First-principles data

Q: What does RPBE on r²SCAN+rVV10 geometries give for single Pt adatom on suspended monolayer 1H (trigonal prismatic) MoS2 with one Mo site occupied by Re (remark: not checked against measurements; the top is a crossing of two electronic states; a lower state that displaces an atom of the sheet isn't counted)?
A: The barrier to pass through the sheet from its deepest site is 4.31 eV.

Q: What does RPBE on r²SCAN+rVV10 geometries give for 1T-TiS2 monolayer, free-standing, with adjacent upper-face and lower-face S vacancies at minimum separation and one Nb atom (remark: not checked against measurements; the empty opening is metastable; assumes that the spin changes freely)?
A: The barrier to pass through the sheet from its deepest site is 1.14 eV.

Task: estimate the RPBE on r²SCAN+rVV10 geometries result for one Zr atom on a free-standing h-BN sheet, one layer thick, with a 21.8° grain boundary built from 5-7 dislocation cores with N-N bonds (remark: not checked against measurements; the highest hop lies on one face, not in the crossing; assumes that the spin changes freely).
Answer: barrier to pass through the sheet from its deepest site 4.32 eV

Q: What does rev-vdW-DF2 on r²SCAN+rVV10 geometries give for one W atom on free-standing pristine monolayer 1T-PtSe2 (remark: not checked against measurements; at its deepest site the atom has taken the place of one Pt, which it pushed off)?
A: The barrier to pass through the sheet from its deepest site is 0.92 eV.

Q: What does RPBE on r²SCAN+rVV10 geometries give for single Re atom on Se-deficient freestanding monolayer InSe, one Se atom removed from the top surface (remark: not checked against measurements; assumes that the spin changes freely; leaving the opening costs more)?
A: The barrier to pass through the sheet from its deepest site is 2.64 eV.